Calculations on Co2Pt2Cu (Imm2, #44) with GAM yield a net spin moment of 0.88 μ_B/atom. Calculations on FeNiMn12Pd2 (Amm2) with r2SCAN yield a net spin moment of 2.79 μ_B/atom.